[r2SCAN+U] BaNi(PO4)2 (P-3), at 300 K: third-order force as a percentage of the second-order force for classical thermal displacements = 14, four-phonon share of heat-carrying phonon scattering in per cent = 9, coherences' conductivity κ_C as a percentage of total lattice thermal conductivity = 6
[r2SCAN meta-GGA] KNaZnO2 (C2/c), at 300 K: third-order force as a percentage of the second-order force for classical thermal displacements = 25, four-phonon share of heat-carrying phonon scattering in per cent = 29, coherences' conductivity κ_C as a percentage of total lattice thermal conductivity = 24